{"formula": "(101) face of alpha-cristobalite SiO₂ carrying 4.9 hydroxyls per square nanometre as single silanols", "case": "C atom (bonded to H, 2 C and Sc; C-C 1.42 to 1.43 Å, C-Sc 2.43 Å) of intact adsorbed ScCp3, θ = 0.61 nm⁻²", "xc": "HSE06 ΔSCF on r2SCAN+rVV10 geometries", "remark": "its lab check passed, but had no case like this; partly dissociated, with a bond stretched by over 18%", "EB(C 1s) (adsorbate-free surface E_vac = 0, calibrated to one experimental line) [eV]": 288.47}